Calculated properties

[HSE06] V3Rh5 (space group Amm2): energy of formation = -0.46 eV per atom
[LDA] PdPtGe (space group P4/nmm): energy of formation = -0.46 eV per atom
[r2SCAN+SOC] MgZr2Ta (space group Cmmm) (remark: doubtful: it includes the strain energy of another functional's geometry): energy of formation = 0.07 eV per atom
[r2SCAN] CaAuNiGe2 (space group I-4m2): energy of formation = -0.44 eV per atom
[HSE06+D3(BJ)] Ca2CdI6 (space group C2/m): energy of formation = -1.76 eV per atom
[r2SCAN+SOC] PbGe3Si8 (space group P3m1) (remark: doubtful: it includes the strain energy of another functional's geometry): energy of formation = 0.12 eV per atom
[MACE-MPA-0 (machine-learned potential)] MoB2 (space group I4_1/amd): energy of formation = -0.31 eV per atom [lab value: MoB2 (hexagonal, P6/mmm): formation enthalpy -96.2 kJ/mol (298 K)]
[PET-MAD-S 1.6 (machine-learned potential)] Mg2Cd3ZnTe6 (space group P-4m2): energy of formation = -0.75 eV per atom
[LDA] PbSbO2F (space group P2_1/m) (remark: doubtful: it includes the strain energy of another functional's geometry): energy of formation = -1.83 eV per atom
[PBEsol] Ca4AsSbO (space group I4mm): energy of formation = -1.72 eV per atom
[HSE06] CdNbIr2 (space group P4/mmm): energy of formation = -0.37 eV per atom
[PBEsol] BaMg4Sn2Si (space group P4/mmm): energy of formation = -0.37 eV per atom
[MACE-MPA-0 (machine-learned potential)] LiTlS (space group P4/nmm) (remark: doubtful: it includes the strain energy of another functional's geometry): energy of formation = -0.81 eV per atom
[RPA@PBEsol] Co4Al3Si (space group Im-3m) (remark: doubtful: it includes the strain energy of another functional's geometry): energy of formation = -0.44 eV per atom
[WC] RbSnBr3 (space group R-3c) (remark: doubtful: it includes the strain energy of another functional's geometry): energy of formation = -1.30 eV per atom
[LDA] Sr2CuI6 (space group C2/m) (remark: doubtful: it includes the strain energy of another functional's geometry): energy of formation = -1.46 eV per atom
[r2SCAN] Ti3S4Te2 (space group P3m1) (remark: doubtful: it includes the strain energy of another functional's geometry): energy of formation = -1.29 eV per atom
[r2SCAN+SOC] Hg4SnSe5 (space group I4/mmm): energy of formation = -0.20 eV per atom
[SevenNet-l3i5 (machine-learned potential)] NiCu2 (space group P-3m1): energy of formation = 0.01 eV per atom
[rMS-RPBEl] ScInAu2O6 (space group P2/m) (remark: doubtful: it includes the strain energy of another functional's geometry): energy of formation = -1.15 eV per atom
[PBEsol] Ca2AgSi (space group Fm-3m): energy of formation = -0.37 eV per atom
[r2SCAN] La2AlSi (space group Pmc2_1): energy of formation = -0.65 eV per atom
[LDA] Y3ScPt4 (space group P4/mmm) (remark: doubtful: it includes the strain energy of another functional's geometry): energy of formation = -1.17 eV per atom
[PBEsol] ordered CsNaSe0.5Te0.5 (space group P4mm): energy of formation = -1.06 eV per atom
[LDA] LiCuF2 (space group R-3m) (remark: doubtful: it includes the strain energy of another functional's geometry): energy of formation = -2.13 eV per atom
[HSE06] LaAu4Zn (space group F-43m) (remark: doubtful: it includes the strain energy of another functional's geometry): energy of formation = -0.45 eV per atom
[HSE06] AgCuCdSiSe4 (space group I-4): energy of formation = -0.50 eV per atom
[PBEsol] Fr2AsOCl5 (space group I4mm): energy of formation = -1.26 eV per atom
[rev-vdW-DF2] YScIn2N4 (space group C2/m): energy of formation = -0.94 eV per atom
[RPA@r2SCAN] CaYAsS (space group R3m): energy of formation = -2.03 eV per atom
[PET-OMAD-S (machine-learned potential)] ordered Rb0.5Cs0.5ScSe2 (space group P-6m2): energy of formation = -1.61 eV per atom
[PBEsol] ZnAsInS4 (space group Imma): energy of formation = -0.46 eV per atom